First-principles data

Compound	Symmetry	System	Functional	Remark	Result
Si–Si bond cleavage by water in the Si cluster model SiH2(OH)-SiF3 in the aqueous phase	-	associative mechanism, in pure water, 3 extra water molecules treated explicitly	LC-ωPBE-D3(BJ)/SMD//B3LYP-D4	this method missed its lab check; in ωB97M-V/SMD it lies below a neighboring minimum, so is no barrier from that side; the vibrations don't confirm a saddle	Gibbs energy of activation Δ‡G for TS1 measured from the isolated reactants (formation of the Si-O bond, 25 °C) 27.1 kJ mol⁻¹
gas-phase dissociative electron attachment e⁻ + cyclohexene → C6H9 (SMILES [CH]1C=CCCC1) + H⁻	-	-	ωB97M-V//ωB97X-D3(BJ)	not checked against measurements	reaction threshold energy from thermochemistry at 0 K 2.77 eV
amorphous SiO2 with 4.1 OH per 100 Å² of surface	-	(ethylcyclopentadienyl)(pyrrolyl)ruthenium adsorbed on a full inhibitor layer of bis(dimethylamino)dimethylsilane (bound by SiMe2(NMe2)2 + H* → SiC4H12N* + C2H7N; 2.1 per nm²), less one molecule per cell,, 1.45 nm² of surface per supercell	transition-state theory on r2SCAN+rVV10	not checked against measurements; one patch of a glass that a learned potential made; the reference layer relaxed to a lower form; the slab has a lower form; with estimated vibrations	Arrhenius activation energy Ea,des for desorption of the intact molecule, T = 250 °C 0.91 eV; log10 of the frequency factor for molecular desorption in s⁻¹ at 250 °C 18.0; log10(k_des/s⁻¹) for molecular desorption at 150 °C 7.1; log10(k_des/s⁻¹) for molecular desorption at 250 °C 9.2; log10(k_des/s⁻¹) for molecular desorption at 350 °C 10.6
nickel disilicide	Fm-3m	random distribution of P on the Si sublattice, concentration 4% on the silicon sublattice, 2.9 per 100 sites overall	GGA-PBEsol	-	mass density 4.87 g/cc; (V − V_perfect)/V_perfect at equal number of lattice sites (uncertainty ≥ 0.5 pp) 0.1 %
(CH3)3CNH2 surface species on a Mo5Si3(110) slab with silicon termination	-	-	optB88-vdW//rev-vdW-DF2	the same calculation in rev-vdW-DF2 missed its lab check	adsorption energy (negative values indicate binding) -1.11 eV; formation energy E_f with respect to gaseous CH4, NH3 and H2 1.49 eV
gas-phase elimination of an atomic hydrogen anion from HfHF3⁻ to leave HfF3	-	-	ωB97M-V//ωB97X-D3(BJ)	not checked against measurements	energy of dissociation at 0 K 2.89 eV
wurtzite Al0.75Sc0.25N alloyed with Ca and Hf at 8.33% and 8.33% of the cation sites, respectively	-	cell and ions relaxed to zero stress, single Al28Sc12Hf4Ca4N48 SQS cell	DFT-LDA	the same calculation in r2SCAN+rVV10 missed its lab check	basal-plane high-frequency permittivity ε∞,11, 3 ∥ c 5.57; extraordinary component of the high-frequency dielectric tensor, E ∥ c 5.90
CH3OH* + O* -> CH3O* + OH* on Mo (110)	-	-	RPBE//rev-vdW-DF2	not checked against measurements	reaction energy for separately adsorbed reactants and products -0.18 eV
gas-phase dissociation InH2(SiMe3)⁻ → InH(SiMe3) + H⁻	-	-	ωB97M-V//ωB97X-D3(BJ)	not checked against measurements	energy of dissociation at 0 K 2.91 eV
wurtzite-phase Al0.67Sc0.33N(0001) layer between two rhodium (111) contacts held at the same potential	-	single-domain ordered-alloy slab with 8 cation planes, minority cations forming zigzag chains, fcc rhodium strained to fit the slab, atomically abrupt interfaces	PBEsol with a finer k-mesh on r2SCAN+rVV10 geometries	the same calculation in HSE06 missed its lab check	EC − EF at the interface that the polarisation points away from 1.45 eV; φBn at the interface where P points from the film into the electrode 1.53 eV; Schottky barrier for holes ΦBp (P away from the contact) 1.36 eV; p-type Schottky barrier with polarisation pointing towards the interface 1.28 eV
hydroxylated bixbyite In2O3(111) slab carrying 3.4 bridge-bonded OH per nm²	-	band of the O-H stretch of OH bonded to three In (one mode per cell) at the reacting site after the step O-H* + MoO2Cl2 → O-MoO2Cl* + HCl, computational cell 1.8 nm² in area	rev-vdW-DF2	such values missed their lab check in r2SCAN+rVV10; the product may have lower forms	harmonic frequency ω 3653 cm-1
pyridine/Cu(100), clean surface	-	coverage 0.99 × 10¹⁴ cm⁻², molecular state	r2SCAN+rVV10	-	surface distortion energy 0.17 eV; energy cost of distorting the adsorbate from its free geometry to its adsorbed geometry 0.33 eV; adsorbate-surface interaction energy E_int at the adsorbed geometry -1.71 eV; nonlocal vdW term of the adsorption energy -0.56 eV